First-principles data

[GGA-PBEsol] SrNi2Ag3 in P6/mmm, -1% biaxial strain in the (0001) plane: elastic strain energy = 1.882 meV atom⁻¹, average in-plane stress (tensile positive) = -1.709 GPa
[MACE-MPA-0 (machine-learned potential)] ordered Na0.5Li0.5Ba3N in P-6m2, +3% biaxial strain in the (0001) plane: elastic strain energy = 5.191 meV atom⁻¹, average in-plane stress (tensile positive) = 0.608 GPa
[PET-OMat-S (machine-learned potential)] PtPd2Ni5Si8 in Pm, -1.5% biaxial strain in the (100) plane: elastic strain energy = 3.532 meV atom⁻¹, average in-plane stress (tensile positive) = -2.883 GPa
[SevenNet-l3i5 (machine-learned potential)] HfSi3O8 in C2/m, +0.75% shear strain between [010] and [100]: elastic strain energy = 0.263 meV atom⁻¹, τ = 1.238 GPa
[vdW-DF2] LiTl2InF6 in Fm-3m, +2% uniaxial strain along [001], other dimensions held: elastic strain energy = 1.050 meV atom⁻¹, tension-positive uniaxial stress = 0.997 GPa
[GGA-PBEsol] T′-lanthanum copper oxide in I4/mmm, +3.6% uniaxial strain along [110], other dimensions held: elastic strain energy = 15.19 meV atom⁻¹
[GGA-PBEsol] ordered Ba0.5Sr0.5O in R-3m, -3.6% biaxial strain in the (11-20) plane (remark: doubtful): elastic strain energy = 26.21 meV atom⁻¹
[PET-MAD-S 1.6 (machine-learned potential)] kesterite copper zinc tin selenide in I-4, -1.2% biaxial strain in the (001) plane: elastic strain energy = 1.368 meV atom⁻¹, average in-plane stress (tensile positive) = -0.792 GPa
[revTPSS] ordered In0.5Al0.5Bi in R3m, +1.6% biaxial strain in the (0001) plane: elastic strain energy = 3.741 meV atom⁻¹, average in-plane stress (tensile positive) = 1.101 GPa
[PBE+D3] elemental selenium (Se) in P3121, +1% uniaxial strain along [0001]: elastic strain energy = 0.534 meV atom⁻¹, tension-positive uniaxial stress = 0.647 GPa
[PET-OMat-S (machine-learned potential)] Pt2Cu3Al5 in P4/mmm, +1.5% biaxial strain in the (001) plane: elastic strain energy = 2.521 meV atom⁻¹, average in-plane stress (tensile positive) = 2.007 GPa
[GGA-PBEsol] trigonal tellurium in P3121, +0.75% uniaxial strain along [1-100]: elastic strain energy = 0.158 meV atom⁻¹, tension-positive uniaxial stress = 0.218 GPa
[EAM (force field)] AlCu in R-3m, -3% biaxial strain in the (0001) plane: elastic strain energy = 27.97 meV atom⁻¹, average in-plane stress (tensile positive) = -12.41 GPa
[PBE+D3(BJ)] TaNb2VO10 in Pm, -1.5% uniaxial strain along [100]: elastic strain energy = 1.505 meV atom⁻¹, tension-positive uniaxial stress = -2.544 GPa
[PET-MAD-S 1.6 (machine-learned potential)] Ag5In4Sn in Cm, +1% biaxial strain in the (010) plane: elastic strain energy = 0.822 meV atom⁻¹, average in-plane stress (tensile positive) = 0.597 GPa
[GGA-PBEsol] InGaO3 in R3c, +0.8% uniaxial strain along [11-20]: elastic strain energy = 0.502 meV atom⁻¹, tension-positive uniaxial stress = 1.822 GPa